A two-dimensional (2D) nanosheet of Ta2SiS2 was studied in PBE+D3(BJ), where its WF equals 5.10 eV.
Within LDA, a two-dimensional (2D) nanosheet of PtNiSe2 (two layers, turned 180°, Se over Ni) (remark: doubtful) is found to have a WF of 5.27 eV.
Within r2SCAN+rVV10, a sheet of C (two layers, parallel, C over C) (remark: doubtful) is found to have a WF of 4.30 eV.
A two-dimensional (2D) nanosheet of Tl2O (two layers, turned 180°, Tl over Tl) was studied in PBEsol+D3(BJ) (remark: doubtful), where its WF equals 4.53 eV.
Within LDA, a two-dimensional (2D) nanosheet of TaSe2 (two layers, parallel, Se over Se) is found to have a WF of 5.67 eV.
A two-dimensional (2D) nanosheet of NbS2 (two layers, parallel, S over a hollow) was studied in LDA, where its WF equals 6.32 eV.
Within PBE, a sheet of HfSeTe (two layers, parallel, Te over Te) (remark: doubtful) is found to have a WF of 4.92 eV.
Within LDA, a two-dimensional (2D) nanosheet of B2CTe (two layers, parallel, B over Te) (remark: doubtful) is found to have a WF of 3.19 eV.
Within PBE+D3(BJ), a two-dimensional (2D) nanosheet of VS2 is found to have a WF of 5.47 eV.
A two-dimensional (2D) nanosheet of Ge2P2Te (two layers, parallel, P over P) was studied in r2SCAN+D3(BJ), where its WF equals 5.16 eV.
Within PBE+D3(BJ), a two-dimensional (2D) nanosheet of CoO2 (two layers, parallel, O over Co) is found to have a WF of 7.68 eV.
Within rVV10, a two-dimensional (2D) nanosheet of In2Te3 is found to have a WF of 5.38 eV.
Within r2SCAN+rVV10, a two-dimensional (2D) nanosheet of FeBr2 (two layers, parallel, Br over Br) is found to have a WF of 5.25 eV.
A two-dimensional (2D) nanosheet of MoSTe (two layers, parallel, Te over S) was studied in PBE+D3(BJ) (remark: doubtful), where its WF equals 5.87 eV.
A two-dimensional (2D) nanosheet of TaS2 was studied in PBE+D3(BJ), where its WF equals 5.91 eV.
Within LDA, a two-dimensional (2D) nanosheet of GeSb2Te4 (two layers, parallel, Te over a deeper Te) (remark: doubtful) is found to have a WF of 4.23 eV.